Computed values

ωB97M-V//r2SCAN+rVV10 with a CCSD(T) cluster correction gives the etch step (*O)Si(CH3)3 + HF(g) + NH3(g) → *OH + NH3(g) + SiF(CH3)3(g) (HF breaking the last Si-O back bond, with NH3 as the proton's relay) on silylated alpha-cristobalite SiO2 (101) surface, 2.4 O-SiMe3 and 2.4 OH per square nanometer (A = 1.63 nm² per surface cell) (remark: r2SCAN+rVV10 missed its lab check on barriers) an activation energy from the adsorbed state of 1.06 eV, an ETS relative to the separated reactants of -0.22 eV, a reverse reaction barrier with the products still adsorbed of 1.06 eV and an Ea,overall (largest rise from any state to a later one, incl. desorption) of 1.06 eV.